Computed values

- a 6-atom Fe cluster on α-cristobalite SiO2(101) with 4.9 F per nm², lowest form found, unreacted with the surface: HSE06+D3(BJ)//r2SCAN+rVV10 (remark: the same calculation in r2SCAN+rVV10 missed its lab check; rests on an intact structure that is metastable against reacting with the surface) fragmentation energy, N → 4 + 2 atoms, both fragments adsorbed 4.03 eV